According to SevenNet-0 (machine-learned potential), Ge2Mg2STe3 [P4/mmm] has a Hill shear modulus of 29.58 GPa, a Young's modulus (Voigt–Reuss–Hill average) of 74.32 GPa, a C11 of 87.59 GPa, a C12 of 43.63 GPa, a C13 of 18.37 GPa and a C33 of 121.5 GPa.